First-principles data

Q: What does harmonic transition-state theory on optB88-vdW//rev-vdW-DF2 give for the F-transfer step from adsorbed RuOF to the Ru(0001) surface, RuOF* → RuO* + F* (remark: the same calculation in rev-vdW-DF2 missed its lab check on barriers)?
A: The log₁₀ of the forward rate constant kf (s⁻¹) at 200 °C is 4.1, the log₁₀ of the forward rate constant kf (s⁻¹) at 300 °C is 5.6, the log₁₀ of the forward rate constant kf (s⁻¹) at 400 °C is 6.7 and the log10 of the reverse rate coefficient in s⁻¹ per surface site at 300 °C, for unit coverages of the reacting species is 8.6.